Computed values

monoclinic Mn₂Cl₅ in Cc | r2SCAN+U+rVV10 | magnetic moment per atom 0.00 μB per atom
tetragonal PtRh₃ in I4/mmm | DFT (r2SCAN) | magnetic moment per atom 0.00 μB per atom
monoclinic K₂SeS₂ in P2₁ | hybrid DFT (HSE06) | calculated band gap 2.06 eV
tetragonal PdNi₂F₆ in P4₂/mnm | r2SCAN+U | atomic volume 12.1 Å³ per atom
hexagonal Ga₃Ir₂Mg₃ in P6̄m2 | DFT (PBE) | calculated density 8.08 g/cc | formation energy ΔEcp relative to the most competing phases -46 meV per atom | cohesive energy of the solid 3.80 eV atom⁻¹ | electronic density of states at the Fermi level N(EF) 0.42 per eV per atom
tetragonal LaAsO₄ in I4₁/a | DFT (r2SCAN) | G 52 GPa | elastic modulus (E) 138 GPa
ThNi4Si in Cmmm | DFT (r2SCAN) | magnetic moment per atom 0.00 μB per atom
orthorhombic NiLiNaP₂ in Cmcm | hybrid DFT (HSE06) | calculated smallest direct band-gap energy Eg,dir 0.95 eV
tetragonal SnCd₂K₄As₄ in I4̄2m | DFT (r2SCAN) | atomic volume 30.5 Å³ per atom
rhombohedral TaTiMn₂O₆ in R3 | DFT (r2SCAN) | ΔEf -2.65 eV atom⁻¹
tetragonal ULuCN in P4/mmm | DFT (r2SCAN) | calculated band gap 0.00 eV
monoclinic LiRbSiP₂ in P2₁/c | r2SCAN+rVV10 | atomic volume 22.3 Å³ per atom